First-principles data

1. the reactant complex of the gas-phase abstraction Ru(EtCp)2 + OH → Ru(cyclo[C(CH2CH2)CHCHCHCH])(EtCp) + H2O, doublet: ωB97X-D3(BJ) entropy change from the isolated reactants at 298 K and 1 bar -130.3 J/(mol K), bond length d_Ru–O of the additional bond between the two reacting species 2.51 Å, MBO(Ru–O) for the additional bond between reactants 1 and 2 0.47, net Hirshfeld charge on the first reactant moiety 0.29 e, sum of atomic spin populations over the first reactant 0.54